Computed values

When the reaction O-H* + O-Ta(NtBu)(NEt2)2* → (O)2Ta(NtBu)(NEt2)* + HNEt2 (later ligand exchange; following O-H* + Ta(NtBu)(NEt2)3 → O-Ta(NtBu)(NEt2)2* + HNEt2; the grafted Ta is bonded to two O of the surface) on amorphous InGaZnO4 with 6.9 OH/nm² (surface supercell of 1.16 nm²) is calculated with HSE06-D3(BJ)//r²SCAN+rVV10 (remark: r2SCAN+rVV10 missed its lab check on barriers; a higher saddle may lie on the way; a lower path may exist; one patch of a glass that a learned potential made), the forward activation energy is 0.99 eV, the Ea,rev (from adsorbed products) is 0.11 eV and the overall energy barrier including desorption (largest rise from any state to a later one) is 1.24 eV.
When the reaction O-GaEt2* + H2O → O-GaEt(OH)* + C2H6 (co-reactant's ligand exchange; following O-H* + GaEt3 → O-GaEt2* + C2H6; the grafted Ga is bonded to one O and one OH of the surface) on hydroxylated m-HfO2(-111), OH_t = 2.3 nm⁻² and OH_br = 2.3 nm⁻² (t = terminal, br = bridging) (surface supercell of 1.31 nm²) is calculated with r²SCAN+rVV10 (remark: this method missed its lab check on barriers; a higher saddle may lie on the way; the barrier may be largely the molecule's release from another site; the saddle covers only a later part of the step), the Ea from the adsorbed state is 1.35 eV and the ΔE‡ measured from the infinitely separated reactants is -0.09 eV.
We ran r²SCAN on r²SCAN+rVV10 geometries on the reaction Si-O + HF → Si-F + H-O of one molecule with one Si-O bond in amorphous La2Si2O7 (at one 1.61 Å bond picked as typical, with the attacked Si bonded to 4 O, and the leaving O to 1 Si and 3 La at angles of 94°, 96° and 145° to the bond) (remark: barely checked against measurements; a learned potential made the glass; other bonds change too; probably about 0.2 eV too low, to judge by coupled cluster on molecules; the search is unsure in glasses with a metal; includes the molecule's move from another atom, where it may react more easily; the attacked bond doesn't fully break) and found that its ETS − E(lowest state of the molecule beside the bond) is 1.22 eV.
We ran HSE06-D3(BJ)//r²SCAN+rVV10 on the ligand transfer F* + SiHCl(CH3)2 → H* + SiFCl(CH3)2, which hands H to a top Hf atom (originally bonded to 6 F) on amorphous HfF4 (1.39 nm² cell) (remark: r2SCAN+rVV10 missed its lab check on barriers; one site of one small amorphous model) and found that its Ea from the adsorbed state is 1.21 eV, its relative energy of the transition state, with the separated reactants as zero is 0.37 eV, its reverse activation barrier relative to the adsorbed products is 0.26 eV and its overall barrier including desorption (largest rise from any state to a later one) is 1.71 eV.
When the etch step (*N)SiF3 + HF(g) + NH3(g) → *NH + NH3(g) + SiF4(g) (HF breaking the last Si-N back bond, with NH3 as the proton's relay; once the site has reacted with 2 HF; the site also has a dative bond to *NH2) on β-Si3N4(10-10) with 4.5 NH2 and 4.5 NH per nm² (1.32 nm² cell) is calculated with HSE06-D3(BJ)//r²SCAN+rVV10 (remark: r2SCAN+rVV10 missed its lab check on barriers), the Ea (from the adsorbed state) is 1.08 eV, the transition-state energy minus the sum of the isolated reactant energies is -0.41 eV, the Ea,rev (from adsorbed products) is 1.46 eV and the overall energy barrier (largest increase from any state to a subsequent one, including desorption) is 1.64 eV.
We ran HSE06-D3(BJ)//r²SCAN+rVV10 with a ωB97M-V cluster correction on the etch step (*O)3SiF + HF(g) + H2O(g) → (*O)2SiF2 + *OH + H2O(g) (HF breaking the Si-O back bond, with H2O as the proton's relay; once the site has reacted with 1 HF) on dehydroxylated α-quartz SiO2(0001) with siloxane bridges (in-plane cell area of 1.44 nm²) (remark: r2SCAN+rVV10 missed its lab check on barriers) and found that its Ea (from the adsorbed state) is 0.63 eV, its transition-state energy minus the sum of the isolated reactant energies is -0.13 eV and its Ea,rev (from adsorbed products) is 0.12 eV.
When the reaction GaCl3(g) → GaCl2* + Cl* (dissociative adsorption; GaCl2 goes to the In atom and Cl to the N atom) at two top atoms that face each other across a trough (bare In and bare N) on adsorbate-free InN(10-10) (surface supercell of 1.61 nm²) is calculated with rev-vdW-DF2//r²SCAN+rVV10 (remark: r2SCAN+rVV10 missed its lab check on barriers; a carrier lies partly on the slab's underside), the Ea from the adsorbed state is 1.95 eV, the ΔE‡ measured from the infinitely separated reactants is -1.18 eV and the reverse activation energy is 0.08 eV.
When the etch step CF3I(g) → CF3 (on 1 O and 1 Ti) + I (on 1 Ti) (CF3I breaking its C-I bond) on TiO2(101) (anatase, clean surface) (in-plane cell area of 1.16 nm²) is calculated with r²SCAN+rVV10 (remark: not checked against measurements), the Ea (from the adsorbed state) is 2.15 eV, the transition-state energy minus the sum of the isolated reactant energies is 1.58 eV, the reverse activation energy is 2.99 eV and the largest energy rise from any state to a later one on the reaction profile (overall barrier) is 2.15 eV.